Calculated properties

We ran DD-PBE0 on HSE06 geometries on interstitial O in monoclinic ZrO2 (P21/c) (charge +1, spin 1/2, about C1 symmetry, nucleus: Zr with 7 O at 2.07 to 2.27 Å, 3.25 Å from the atom with the most spin) (remark: this charge is never the stable one) and found that its ⁹¹Zr quadrupole coupling constant C_Q is -14.6 MHz and its net spin within the atom's Voronoi cell is -0.002 electrons.